First-principles data

When a CoNi$_{2}$Cu(11-20) slab (space group R-3m, rhombohedral) (film thickness 4.9 Å) is calculated with r2SCAN meta-GGA, the net magnetic moment μ is 0.85 Bohr magnetons per atom.
When the (11-20) surface of CoCuSn2 (space group P-6m2) (10.0 Å film) is calculated with HSE06 hybrid DFT, the net magnetic moment μ is 0.41 Bohr magnetons per atom.
We ran DFT-LDA on a Li$_{3}$OsO$_{4}$(010) slab (space group C2/m, monoclinic) (film thickness 7.2 Å) (remark: not the ground state) and found that its net magnetic moment μ is 0.13 Bohr magnetons per atom.
When Ni$_{6}$AlCu (space group C2/m, monoclinic) is calculated with r2SCAN meta-GGA, the net magnetic moment μ is 0.37 Bohr magnetons per atom.
We ran r2SCAN meta-GGA on Co$_{5}$Pt$_{4}$ (space group I4/mmm, tetragonal) and found that its net magnetic moment μ is 1.28 Bohr magnetons per atom.
We ran MS0 on the (110) surface of HfFeIrGa (space group F-43m) (6.5 Å film) and found that its net magnetic moment μ is 0.44 Bohr magnetons per atom.
We ran DFT-LDA on a (10-10)-oriented slab of Mn$_{2}$AlO$_{6}$ (with a thickness of about 8 Å, orientation given in the ordered crystal's own axes) and found that its net magnetic moment μ is 0.56 Bohr magnetons per atom.
We ran DFT (PBEsol) on BaCaCo$_{5}$Ge$_{4}$ (space group Cm, monoclinic) and found that its net magnetic moment μ is 0.08 Bohr magnetons per atom.
When a L21 MnFe$_{2}$Ge(110) slab (film thickness 6.0 Å) is calculated with DFT (PBEsol) (remark: doubtful), the net magnetic moment μ is 0.28 Bohr magnetons per atom.
We ran HSE06 hybrid DFT on a (010)-oriented slab of IrNiO$_{4}$ (~12 Å thick ({110} of the parent tetragonal lattice), outermost O replaced by N) and found that its net magnetic moment μ is 0.21 Bohr magnetons per atom.
We ran r2SCAN+rVV10 on VSnSe4 (space group P-1) and found that its net magnetic moment μ is 0.19 Bohr magnetons per atom.
When Sr$_{2}$FeAuO$_{6}$ (space group R-3, rhombohedral) is calculated with HSEsol (remark: not the ground state), the net magnetic moment μ is 0.50 Bohr magnetons per atom.